Computed values

Compound, Case, Method, Monoclinic angle [°], V per cation [Å3]
m-phase HfO2 (P21/c) containing strontium at 6.25% and niobium at 12.5% of all cations, "fully relaxed, single Hf26Nb4Sr2O64 SQS", r²SCAN+rVV10, 99.0, 34.54
"Al,Gd-codoped m-Hf0.5Zr0.5O2 (P21/c), 3.12% Al and 3.12% Gd per cation site, compensating V_O on 1.56% of O sites", "fully relaxed, single Hf15Zr15AlGdO63 SQS", r²SCAN+rVV10, 99.3, 34.62
monoclinic (P21/c) ZrO2 with La on 9.38% of the cation sites and V on 9.38% of the cation sites, "stress-free, one quasi-random Zr26La3V3O64 cell", r²SCAN+rVV10, 97.3, 35.92
monoclinic (P21/c) Hf0.25Zr0.75O2 with Ti on 6.25% of the cation sites, "stress-free, one quasi-random Zr23Hf7Ti2O64 cell", r²SCAN+rVV10, 99.2, 34.52